ωB97X-D3(BJ) predicts that the vapor-phase protolysis ZnCl$_2$ + CH$_3$CH(CH$_3$)OH -> Zn(CH$_3$CH(CH$_3$)O)Cl + HCl has a length of the first reactant's zinc–chlorine bond undergoing reaction of 2.08 Å, a Mayer bond order of the first reactant's reacting zinc–chlorine bond of 1.10, a first reactant's Hirshfeld charge on zinc of 0.56 e, a H–O interatomic distance for the bond undergoing reaction in the second reactant of 0.96 Å and a second-reactant Mayer bond order for the H–O bond that undergoes reaction of 0.98.